MgScNi (P4/mmm) by HSEsol => N(E) within ~0.2 eV of EF 0.496 states/eV per atom
FeCoPt4Ni4 (P4mm), (110) surface, 5.6 Å film by r²SCAN => N(E) within ~0.2 eV of EF 0.906 states/eV per atom, spin polarisation in the vicinity of the Fermi level -62.43 %, highest spin moment of any atom 3.337 Bohr magnetons
MgPt₃Ga₃ (R-3), (10-11) face, 11.0-Å-thick slab by HSE06 => N(E) within ~0.2 eV of EF 0.260 states/eV per atom
BaAl₂Sn₂ (I4/mmm) by GGA-PBEsol => N(E) within ~0.2 eV of EF 0.349 states/eV per atom, polycrystalline shear modulus in the Voigt-Reuss-Hill approximation 12.76 GPa, Hill-averaged Young's modulus 34.91 GPa, elastic stiffness c11 57.91 GPa, elastic stiffness c12 35.67 GPa, elastic stiffness c13 37.95 GPa
RuGeSi (P4/nmm), (001) face, 10.7-Å-thick slab by r2SCAN+SOC (remark: doubtful) => N(E) within ~0.2 eV of EF 0.303 states/eV per atom
PdAuSnSb, (11-20) film, about 8 Å thick, with Pb for the outermost Sn by optB88-vdW => N(E) within ~0.2 eV of EF 0.460 states/eV per atom
Ti₃CN₂ (P4/nmm), (100) face, 6.0-Å-thick slab by GGA-PBEsol => N(E) within ~0.2 eV of EF 0.473 states/eV per atom
Ti2MoFe (P4/mmm), (110) surface, 8.5 Å film by r²SCAN => N(E) within ~0.2 eV of EF 1.181 states/eV per atom
Mg₃Rh₂Cu (P4/mmm), (110) face, 8.9-Å-thick slab by GGA-PBEsol => N(E) within ~0.2 eV of EF 0.525 states/eV per atom
Nb₃Pd, slab model of the (010) surface, parent-cubic {110} orientation, with a thickness of about 9 Å by r²SCAN => N(E) within ~0.2 eV of EF 0.992 states/eV per atom
Ba₂IrPdIn₄ (Amm2), (010) face, 6.8-Å-thick slab by r²SCAN => N(E) within ~0.2 eV of EF 0.421 states/eV per atom
CoCu₂Al₈ (C2/m), (001) face, 14.9-Å-thick slab by vdW-DF-C09 => N(E) within ~0.2 eV of EF 0.347 states/eV per atom
TaAs (P6₃/mmc) by HLE17 => N(E) within ~0.2 eV of EF 0.398 states/eV per atom, mean Fermi speed 3.350 10⁵ m/s
BaAu2Sn2 (P4/nmm), (100) surface, 4.8 Å film by LDA (remark: doubtful) => N(E) within ~0.2 eV of EF 0.492 states/eV per atom
Mg₃PtPd₂ (P4/mmm) by r²SCAN => N(E) within ~0.2 eV of EF 0.240 states/eV per atom
Rh₃Cu₇ (C2/m), (100) face, 12.9-Å-thick slab by r²SCAN (remark: doubtful) => N(E) within ~0.2 eV of EF 1.005 states/eV per atom
YZrZn₂, slab model of the (110) surface, ~7 Å thick, indexed on the ordered crystal's axes by GGA-PBEsol => N(E) within ~0.2 eV of EF 1.161 states/eV per atom
NaNdO₂ (I4₁/amd) by GGA-PBEsol => N(E) within ~0.2 eV of EF 1.561 states/eV per atom, spin polarisation in the vicinity of the Fermi level 100 %, highest spin moment of any atom 2.842 Bohr magnetons
La4CoTe2 (I4/mmm), (100) surface, 9.7 Å film by HSE06 => N(E) within ~0.2 eV of EF 0.727 states/eV per atom
MgNi4Ga3 (R-3m) by LDA => N(E) within ~0.2 eV of EF 0.437 states/eV per atom
PdAg₈ (I4/mmm), (100) face, 8.6-Å-thick slab by HSE06 => N(E) within ~0.2 eV of EF 0.270 states/eV per atom
ScHf₄Zn₅ (P4/mmm), (110) face, 9.2-Å-thick slab by GGA-PBEsol => N(E) within ~0.2 eV of EF 0.967 states/eV per atom
WPtNi (I4mm), (110) face, 9.6-Å-thick slab by vdW-DF3-opt2 => N(E) within ~0.2 eV of EF 0.927 states/eV per atom
LaCoPO, slab model of the (100) surface, around 10 Å in thickness by GGA-PBEsol => N(E) within ~0.2 eV of EF 0.298 states/eV per atom, highest spin moment of any atom 0.000 Bohr magnetons
MgPdGa (I4mm) by HSE06 => N(E) within ~0.2 eV of EF 0.236 states/eV per atom, mean Fermi speed 10.39 10⁵ m/s
Zr4IrGa (I422) by WC => N(E) within ~0.2 eV of EF 0.950 states/eV per atom
Au5Sn (R32), (10-10) surface, 7.4 Å film by GGA-PBEsol => N(E) within ~0.2 eV of EF 0.414 states/eV per atom
Ru₃ZnSi₂ (P4/mmm) by HSE06 => N(E) within ~0.2 eV of EF 0.333 states/eV per atom
La₃Zn₂ (I4/mmm), (101) face, 3.7-Å-thick slab by r2SCAN+rVV10 => N(E) within ~0.2 eV of EF 1.421 states/eV per atom
NpFe2Ge2 (I4/mmm), (100) surface, 4.0 Å film by rev-vdW-DF2 => N(E) within ~0.2 eV of EF 0.896 states/eV per atom, spin polarisation in the vicinity of the Fermi level 37.54 %, highest spin moment of any atom 1.605 Bohr magnetons
Pt, (10-10) film, about 10 Å thick by WC => N(E) within ~0.2 eV of EF 1.314 states/eV per atom
Ba₂O (P4/nmm) by MS-PBEl => N(E) within ~0.2 eV of EF 0.571 states/eV per atom